Simulation summary

orthorhombic W3MoSi8(010) surface (Cmmm), 3.9 Å thick; GGA-PBE; surface energy: 2.35 J/m²
Ta2WS6 (Cm), sheet, 1 layer; PBE+D3(BJ); formation energy: -0.98 eV per atom